DFT results

YNiGe [Pnma], neutral Ge vacancy, 24-atom cell, from the pure elements by HSE06 hybrid DFT (remark: doubtful: it includes the strain energy of another functional's geometry) => formation energy 2.82 eV
Ca2VO3 [C2/m], neutral Ca vacancy, 48-atom cell, from the pure elements by DFT (PBEsol) => formation energy 2.37 eV
nickel monoaluminide [P-3m1, No. 164], neutral Al-on-Ni antisite defect (Al_Ni) (next to 3 Al and 9 Ni), Al-rich limit, 54-atom supercell by r2SCAN meta-GGA (remark: doubtful: the cells may be in different spin or electronic states, so their differences needn't come from the stated change) => formation energy -1.68 eV
Cd1 Hg2 S2 Se1 [C2, No. 5], neutral interstitial Cd (Cdᵢ), pure-element reservoirs, 24-atom supercell by DFT-LDA (remark: doubtful: it includes the strain energy of another functional's geometry) => formation energy 0.84 eV
Ca6 Sn1 Zn5 [Immm, No. 71], neutral Zn monovacancy (V_Zn) (site 2 of 3), pure-element reservoirs, 24-atom supercell by HSE06 hybrid DFT (remark: doubtful: it includes the strain energy of another functional's geometry) => formation energy 0.63 eV
LiLa2SbO6 [P21/c], neutral H interstitial, 40-atom cell, from the pure elements by DFT (PBEsol) => formation energy 1.80 eV
ScAg3Al2 [P63/mmc], neutral Al-on-Sc antisite, 36-atom cell, from the pure elements by r2SCAN meta-GGA => formation energy 1.93 eV
RbMgBO3 [P213], neutral Li interstitial, 24-atom cell, from the pure elements by HSE06 hybrid DFT (remark: doubtful: it includes the strain energy of another functional's geometry) => formation energy 1.88 eV
Al9 Ru2 Y3 [Immm, No. 71], neutral Al monovacancy (V_Al) (9-fold site), pure-element reservoirs, 42-atom supercell by BEEF-vdW (remark: doubtful: it includes the strain energy of another functional's geometry) => formation energy 2.11 eV
Hf2Ti6C5 [Cm], neutral Ti-on-Hf antisite (4-fold site), 26-atom cell, from the pure elements by r²SCAN+SOC (remark: doubtful: it includes the strain energy of another functional's geometry) => formation energy -0.05 eV
Au2 Ba1 Sb1 Sn1 [I-4m2, No. 119], neutral Sn monovacancy (V_Sn), pure-element reservoirs, 25-atom supercell by PET-OMat-S (machine-learned potential) => formation energy 0.58 eV
Cu9ZnGa2 [P4/mmm], neutral Zn-on-Cu antisite (site 3 of 4), 48-atom cell, from the pure elements by r²SCAN+D3(BJ)-ATM+SOC (remark: doubtful: it includes the strain energy of another functional's geometry) => formation energy 0.09 eV